First-principles data

Task: estimate the transition-state theory on rev-vdW-DF2//r2SCAN+rVV10 result for the etch step (*O)Si(OH)3 + H2O(g) → *OH + Si(OH)4(g) (H2O breaking the last Si-O back bond, with a neighbouring group of the surface as the proton's relay; once the site has reacted with 1 H2O) on amorphous SiO2 with 4.1 OH per nm² (at a site where one Si atom starts bonded to O at 1.61, O at 1.62, O at 1.63, O at 1.64 Å, 1.45 nm² cell) (remark: r2SCAN+rVV10 missed its lab check on barriers; one patch of a glass that a learned potential made; one site of one small amorphous model; the products lie above the transition state; the surface is metastable, as it has a lower form).
Answer: base-10 logarithm of the forward rate per unoccupied site in s⁻¹, from the gas at 1 Torr, 25 °C -7.9, base-10 logarithm of the forward rate per unoccupied site in s⁻¹, from the gas at 1 Torr, 250 °C -4.1, base-10 logarithm of the forward rate per unoccupied site in s⁻¹, from the gas at 1 Torr, 600 °C -2.0, log10(k/s⁻¹) from the adsorbed state at 25 °C -6.0, log10(k/s⁻¹) from the adsorbed state at 250 °C 1.6 and log10(k/s⁻¹) from the adsorbed state at 600 °C 5.5

Task: estimate the RPBE//r2SCAN+rVV10 result for the reaction Co(Me2amd)2* → Co(Me2amd)2(g) (Me2amd = N,N'-dimethylacetamidinate) at the added Co atom (originally bonded to 3 Co) on Co(0001) with an adatom (1.31 nm² cell) (remark: not checked against measurements; a state may be metastable; another spin state is close in energy).
Answer: etch product desorption energy 1.07 eV

Task: estimate the optB88-vdW//rev-vdW-DF2 result for the reaction TiI4* + H* → TiI3* + HI* on Al-terminated γ-TiAl(110) (remark: this method puts whole depositions too far uphill; an adsorbed state has a lower form, perhaps behind a barrier).
Answer: reaction energy E_rxn, non-interacting separate adsorbates 0.41 eV

Task: estimate the r2SCAN meta-GGA result for the asymmetric 50.1° grain boundary (2 -3 0)/(-2 8 -7) (Σ39) in fcc Cu (remark: a lower structure may exist).
Answer: excess volume per unit interface area 0.22 Å and shortest Cu-Cu contact 2.32 Å

Q: What does r2SCAN+rVV10//rev-vdW-DF2 give for AlFI(a) → AlI(a) + F(a) on the Al-terminated (110) face of Al3Ti (remark: this method puts whole depositions too far uphill)?
A: The reaction energy E_rxn, non-interacting separate adsorbates is 0.50 eV.

Q: What does r2SCAN+rVV10//rev-vdW-DF2 give for the reaction CoCp2(g) + AlI3(g) + 5 H2(g) → CoAl(s) + 2 CH3CHCH2(g) + 2 C2H4(g) + 3/2 I2(g) (remark: this method missed its lab check, putting depositions too far uphill)?
A: The ZPE-uncorrected reaction energy (electronic energies only) is -0.34 eV, the reaction free energy at 200 °C with each gas at 1 bar is 0.85 eV, the reaction free energy at 300 °C with each gas at 1 bar is 0.92 eV and the reaction free energy at 400 °C with each gas at 1 bar is 1.02 eV.

Task: estimate the CCSD(T) with measured sublimation enthalpies result for the reaction MoHCp(CO)3(g) + 3/4 chd(g) → Mo(s) + 3/4 C6H6(g) + CpH(g) + 3/8 CH2CHCCH(g) + 3/2 CO2(g) (chd: 1,3-cyclohexadiene).
Answer: enthalpy of reaction at 298 K -0.26 eV

Q: What does r2SCAN-D4//ωB97X-D3(BJ) give for the gas-phase reaction Si(CH3)3(OCH3) + Si(OH)2(OSiH3)2 → Si(CH3)3(OSi(OH)(OSiH3)2) + CH3OH (second reactant: a molecular model of a geminal silanol; surface modeled: silica) (remark: not checked against measurements)?
A: The heat of reaction ΔH at 298 K is -23.5 kJ mol⁻¹.

Task: estimate the r2SCAN+rVV10 result for the band of the rock of CH3 bonded to Si (mixed with the wag of SiH2 bonded to C and Si; Si-C stretch of CH3 bonded to Si; the lower in wavenumber of 2 such; one mode per cell) at the reacting site before the step SiH2CH3* → SiH* + CH4(g) (at two bonded surface atoms (Si-SiH2CH3 and Si-H)) on H/Si(110) (H-capped everywhere but the reacting site) (slab model with a cell area of 1.3 nm²).
Answer: harm. freq. 670 cm-1 and harmonic frequency with H replaced by D 497 cm-1

Task: estimate the PBE0-D3(BJ)//ωB97X-D3(BJ) result for the gas-phase dissociative electron attachment e⁻ + C2HF3 → CHF=CF + F⁻ (parent molecule: trifluoroethylene) (remark: not checked against measurements).
Answer: thermodynamic threshold (T = 0 K) 2.18 eV

Task: estimate the r2SCAN meta-GGA result for V_O + H near the interface of a-HfO2 on a-InGaZn4O7 (0.6 Å from interface 1 on the amorphous InGaZn4O7 side) (remark: one site in one model; not checked against measurements).
Answer: detachment energy of hydrogen as a free atom, with the charge state staying at +1 3.38 eV

Q: What does scalar-relativistic LDA give for a two-atom system of uncharged Kr and Nb in free space (lowest potential curve found, separated-atom asymptote set to zero) (remark: not checked against measurements)?
A: The interaction potential at an internuclear distance of 0.7 Å is 716.0 eV, the interaction potential at an internuclear distance of 0.8 Å is 450.3 eV, the interaction potential at an internuclear distance of 0.9 Å is 292.0 eV, the interaction potential at an internuclear distance of 1 Å is 191.7 eV, the interaction potential at an internuclear distance of 1.1 Å is 126.9 eV and the interaction potential at an internuclear distance of 1.2 Å is 85.02 eV.

Q: What does HSE06 on r2SCAN geometries give for an O atom (bonded to 1 Ga and 3 Zn; 2.77 Å from the defect) at an O vacancy holding one H (charge +1; as H on metal; the missing O was bonded to 1 In, 1 Ga and 1 Zn; nearest metals Ga at 1.5 Å, Zn at 2.4 Å, In at 3.3 Å, Zn at 3.4 Å and Zn at 3.4 Å) in amorphous InGaZnO4 of low density (5.24 g/cm³) (remark: such values missed their lab check; a learned potential made the glass)?
A: The ¹⁷O C_Q is -1.57 MHz.

Task: estimate the binary-encounter-Bethe (BEB) theory on Hartree-Fock orbitals with an ωB97M-V threshold result for gaseous PCl2(NHtBu) (name: (tert-butylamino)dichlorophosphine) (remark: not checked against measurements).
Answer: total EI cross section (10 eV) 0.105 Å², total EI cross section (12 eV) 0.561 Å², total EI cross section (15 eV) 2.30 Å², total EI cross section (20 eV) 7.03 Å², total EI cross section (30 eV) 14.1 Å² and total EI cross section (50 eV) 20.0 Å²

Q: What does ωB97M-V//ωB97X-D3(BJ) give for gaseous Mo(NtBu)2Cl (name: bis(tert-butylimido)chloromolybdenum)?
A: The contribution of molybdenum 4d atomic orbitals to the molecular orbital holding the excess electron in the relaxed anion is 69 %, the contribution of molybdenum 5s atomic orbitals to the molecular orbital holding the excess electron in the relaxed anion is 25 % and the √⟨r²⟩ of the excess-electron orbital at the anion's equilibrium structure is 1.6 Å.

Task: estimate the r2SCAN+rVV10 result for one V atom on a free-standing graphene monolayer with a divacancy and 4 substitutional O at its rim (at its adsorption site) (remark: the spin state depends on the k-mesh).
Answer: Hirshfeld spin moment of V 3.27 μB and spin moment of the whole cell (N↑ − N↓) 4 μB

Q: What does PBEsol (partly with r2SCAN force constants) + T-matrix give for H on O's site in α-Al2O3 (R-3c) (charge -1, H relaxed off the site, like an interstitial beside a vacancy) (remark: not checked against measurements; the defect's scattering is probably a little low; a weak resonance can come from the cell's size)?
A: The resonant frequency of phonon–defect scattering is 3.7 THz.

Task: estimate the HSE06+D3(BJ) result for a Mo vacancy near the interface of h-BN on monolayer MoS2 (3.1 Å into monolayer MoS2 from interface 2, site bonded to 6 S) (remark: one site in one model; the carrier is trapped on other atoms nearby; not converged with the cell's size; a broken-symmetry spin state; this method missed its lab check).
Answer: vertical level above valence band of monolayer MoS2 (charge 0 to -1) 0.99 eV, E(q = -1, geometry of q = 0) − E(q = -1, relaxed geometry) 0.06 eV, vertical level above valence band of monolayer MoS2 (charge -1 to 0) 0.88 eV, E(q = 0, geometry of q = -1) − E(q = 0, relaxed geometry) 0.05 eV and offset ΔQ of the potential energy minima in the configuration coordinate diagram, 0/-1 1.7 amu^½ Å

Q: What does HISS give for Si_3≡Si• + H near the SiO2/Si(001) interface (located in Si, interface 2 at a distance of 0.8 Å) (remark: one site in one model; a lower structure may be missing; the same calculation in HSE06 missed its lab check)?
A: The passivation energy relative to H2 molecules (negative if exothermic) with the Fermi level at Si midgap is -1.22 eV.

Q: What does r2SCAN+rVV10 give for the reaction Nb-O + H2O → Nb-OH + H-O of one molecule with one Nb-O bond in amorphous Nb2O5 (at one 2 Å bond picked as typical, with the attacked Nb bonded to 6 O, and the leaving O to 2 Nb at an angle of 163° to the bond) (remark: a learned potential made the glass; other bonds change too; the attacked bond doesn't fully break)?
A: The ZPE correction to the reaction energy (from the gas-phase molecule and pristine glass) is 0.12 eV.

Task: estimate the rev-vdW-DF2 on r2SCAN+rVV10 geometries result for the reaction Si-N + H2O → Si-OH + H-N of one molecule with one Si-N bond in Si2N2O in non-crystalline form (min. found across such bonds) (remark: barely checked against measurements; a learned potential made the glass; probably about 0.2 eV too low, to judge by coupled cluster on molecules).
Answer: E(TS) − E(free molecule) − E(empty glass) 0.13 eV

Q: What does r2SCAN meta-GGA give for planar-constrained hexagonal h-AlN with 8.33% of the cations replaced by La (epitaxially strained to the (0001) plane of the wurtzite phase at -3% biaxial strain, single Al44La4N48 SQS) (remark: the same calculation in HSE06 missed its lab check)?
A: The theoretical band gap (counting any defect levels) is 2.51 eV.

Task: estimate the a collision-limit estimate on ωB97M-V//PBE0-D3(BJ) result for the gas-phase reaction AlMe2Cl(SMe2) → AlMe2Cl + Me2S (remark: not checked against measurements).
Answer: log10 of the upper-bound first-order rate constant (s⁻¹) in the high-pressure limit at 200 °C 9.0, log10 of the upper-bound first-order rate constant (s⁻¹) in the high-pressure limit at 300 °C 10.6 and log10 of the upper-bound first-order rate constant (s⁻¹) in the high-pressure limit at 400 °C 11.7

Q: What does r2SCAN on HSE06 geometries give for a platinum interstitial in beta-Si3N4 (P6_3/m) (charge +1, spin 1/2, about Ci symmetry, nucleus: Si with 4 N at 1.71 to 1.77 Å, 2.84 Å from the atom with the most spin, mean of 2 alike)?
A: The net unpaired spin inside the atomic Voronoi polyhedron is -0.001 electrons.

Q: What does r2SCAN+rVV10 give for Lu-substituted GaN in the zinc blende structure, with a Lu cation site fraction of 50% (fully relaxed, single Ga24Lu24N48 SQS)?
A: The average AIM (Bader) charge of Ga is 1.59 e, the average AIM (Bader) charge of Lu is 1.91 e and the average AIM (Bader) charge of N is -1.75 e.

Task: estimate the PBEsol on rescaled r2SCAN geometries result for a free-standing 1.07 nm thick (111) film of NiAl (Pm-3m) (13 atomic layers, both faces Al-terminated, with 7.1 F atoms/nm² adsorbed in an ordered layer on the top face, 300 K, current along [1-21]) (remark: not checked against measurements).
Answer: ballistic conductance per unit width for a Fermi level shift of -0.2 eV 11.0 G₀/nm, ballistic conductance per unit width for a Fermi level shift of -0.1 eV 9.25 G₀/nm, ballistic conductance per unit width for a Fermi level shift of +0.1 eV 10.2 G₀/nm and ballistic conductance per unit width for a Fermi level shift of +0.2 eV 9.65 G₀/nm

Q: What does ωB97M-V//ωB97X-D3(BJ) give for the gas-phase dissociation GaCl2(dmp) → GaCl2 + dmp (dmp: 3-dimethylaminopropyl) (remark: not checked against measurements)?
A: The BDE(0 K) is 4.18 eV.

Task: estimate the RPBE on rescaled r2SCAN geometries result for H trapped at a vacancy in Nb (Im-3m) (remark: not checked against measurements).
Answer: common logarithm of the vacancy content per matrix atom that puts half of the H in H–vacancy complexes at 100 °C -5.4, common logarithm of the vacancy content per matrix atom that puts half of the H in H–vacancy complexes at 400 °C -3.2 and common logarithm of the vacancy content per matrix atom that puts half of the H in H–vacancy complexes at 800 °C -2.2

Task: estimate the r2SCAN+rVV10 result for a vacuum-separated Hf0.5Zr0.5O2 (001) slab containing 8 cation planes and constructed from the non-centrosymmetric orthorhombic structure (space group Pca2_1) (clean slab, polar axis along c, alternating Hf/Zr layers, in-plane lattice constants optimized, areas and face polarity labels taken from the as-cut slab) (remark: this method missed its lab check; the film left that phase as it relaxed, and what it became depends on the search).
Answer: cation interlayer relaxation Δd_7,8 vs. bulk (counted from the P+ surface) -3.9 %

Q: What does r2SCAN meta-GGA give for Sc solute atom at an Si lattice site, coherent TB on (111), in SiC (F-43m) (ortho-twin, in the -1 charge state)?
A: The Bader charge on Sc at the site closest to the fault plane is 1.74 e, the nearest-neighbour distance of Sc at the site closest to the fault plane is 2.105 Å, the net atomic charge of Sc from Bader analysis, far from the fault is 1.73 e and the dNN(Sc) far from the fault is 2.102 Å.

Task: estimate the LDA on r2SCAN+rVV10 geometries result for a vacuum-separated Hf0.5Zr0.5O2 (001) slab containing 6 cation planes and constructed from the non-centrosymmetric orthorhombic structure (space group Pca2_1) (polar axis c, Hf and Zr in alternate planes, 1×2 cell, with 2 × (OH⁻ added on the positive face and H⁺ added on the negative face), doped with 1 Si for Hf per 53 Å² cell, dopants in the middle layers) (remark: not checked against measurements; the doped film is only metastable).
Answer: Si dopant formation energy with α-cristobalite as the source and m-HfO2 as the sink 1.209 eV per Si

Task: estimate the DFT-LDA result for a 3-layer stack of MoS2 in AbA CaC AcA stacking (sites lettered from the bottom, anions in capitals) (remark: not checked against measurements).
Answer: electrostatic potential offset of layer 2 relative to layer 1 (averaged over each layer's atoms, layers labelled from the bottom) 93.6 mV and electrostatic potential offset of layer 3 relative to layer 2 (averaged over each layer's atoms, layers labelled from the bottom) -13.5 mV